We ran PBEsol on Sr2ZrTiO6 (Fm-3m, #225) and found that its modulus of rigidity (Hill average) is 100.2 GPa, its modulus of elasticity (Hill average) is 252.4 GPa, its E − E(I4/m) is 15.32 meV per atom, its VRH Poisson's ratio is 0.259 and its longitudinal sound velocity v_l (polycrystalline) is 7.644 km/s. When MgHg3S3Se (R3m, #160) is calculated with PET-OMat-S (machine-learned potential), the modulus of rigidity (Hill average) is 16.21 GPa, the modulus of elasticity (Hill average) is 43.68 GPa, the elastic constant C11 is 72.04 GPa, the elastic constant C12 is 39.03 GPa, the elastic constant C13 is 32.60 GPa and the elastic constant C33 is 77.07 GPa. We ran MACE-MPA-0 (machine-learned potential) on Mg4SiGe3N8 (P1, #1) and found that its modulus of rigidity (Hill average) is 61.16 GPa, its modulus of elasticity (Hill average) is 159.1 GPa, its VRH Poisson's ratio is 0.301, its longitudinal sound velocity v_l (polycrystalline) is 7.552 km/s, its S-wave velocity of the polycrystalline material is 4.032 km/s and its elastic Debye temperature θ_D is 576.9 K. We ran rSCAN on ScAlN2 (P4/mmm, #123) and found that its modulus of rigidity (Hill average) is 185.4 GPa, its modulus of elasticity (Hill average) is 440.0 GPa, its elastic constant C11 is 507.0 GPa, its elastic constant C12 is 55.83 GPa and its elastic constant C13 is 141.3 GPa.